Simulation summary

Task: estimate the r2SCAN+rVV10 shifted to the HSE06 gap result for Zr(HPO3)2 (P-3).
Answer: ordinary-ray index of refraction at a wavelength of 589 nm 1.75 and RI at 589 nm (along c) 1.68

Q: What does r2SCAN+rVV10 shifted to the HSE06 gap give for Cs3Lu2Cl9 (R-3c, No. 167)?
A: The ordinary-ray index of refraction at a wavelength of 589 nm is 1.75 and the RI at 589 nm (along c) is 1.73.

Q: What does r2SCAN+U shifted to the HSE06 gap give for Mn2CrTaO6 (R3)?
A: The ordinary-ray index of refraction at a wavelength of 589 nm is 2.24 and the RI at 589 nm (along c) is 2.23.

Q: What does r2SCAN+rVV10 shifted to the HSE06 gap give for Rb4CuAuAs2 (C2/m)?
A: The refractive index n along [010] at λ = 589 nm is 2.54, the refractive index at 589 nm in a direction 34° from the a axis is 3.06 and the refractive index at 589 nm at 33° to the c axis is 3.48.

Q: What does r2SCAN+rVV10 shifted to the HSE06 gap give for KGaI2 (Cm, No. 8)?
A: The refractive index at 589 nm at 14° to the c axis is 2.34, the refractive index at 589 nm in a direction 10° from the a axis is 2.40 and the refractive index n along [010] at λ = 589 nm is 2.41.

Q: What does r2SCAN shifted to the HSE06 gap give for PmSnSbO6 (P-31c, No. 163)?
A: The ordinary-ray index of refraction at a wavelength of 589 nm is 1.91 and the RI at 589 nm (along c) is 1.87.

Task: estimate the r2SCAN+rVV10 shifted to the HSE06 gap result for Cs3Ho2YS6 (C2/m).
Answer: RI (λ = 589 nm, ⊥ ab plane) 2.23, index of refraction along a at a wavelength of 589 nm 2.29 and refractive index n along [010] at λ = 589 nm 2.29

Task: estimate the r2SCAN+rVV10 shifted to the HSE06 gap result for C10H21NO7Zn (P-1, No. 2).
Answer: refractive index at 589 nm at 37° to the c axis 1.55, refractive index at 589 nm in a direction 51° from the a axis 1.60 and 589 nm refractive index along an indicatrix axis inclined at 35° to b 1.65

Task: estimate the r2SCAN+U shifted to the HSE06 gap result for CsCeCl4 (Cmcm, No. 63).
Answer: index of refraction along a at a wavelength of 589 nm 1.55, refractive index n along [010] at λ = 589 nm 1.56 and RI at 589 nm (along c) 1.57

Task: estimate the r2SCAN shifted to the HSE06 gap result for perovskite-type rubidium niobate (Amm2, No. 38).
Answer: index of refraction along a at a wavelength of 589 nm 2.24, refractive index n along [010] at λ = 589 nm 2.22 and RI at 589 nm (along c) 2.10

Task: estimate the r2SCAN+rVV10 shifted to the HSE06 gap result for Fr3NpCl6 (C2/m, No. 12).
Answer: refractive index at 589 nm in a direction 19° from the a axis 1.65, refractive index n along [010] at λ = 589 nm 1.65 and refractive index at 589 nm at 10° to the c axis 1.69

Task: estimate the r2SCAN+rVV10 shifted to the HSE06 gap result for RbCaScCl6 (P-31c, No. 163).
Answer: ordinary-ray index of refraction at a wavelength of 589 nm 1.67 and RI at 589 nm (along c) 1.65